Simulation summary

r²SCAN gives tetragonal Ti4SnO10 (space group No. 113) a ρ_calc of 4.84 g/cm³, a decomposition energy (negative if stable) of 27 meV per atom and a cohesive energy (E_coh) of 6.37 eV atom⁻¹.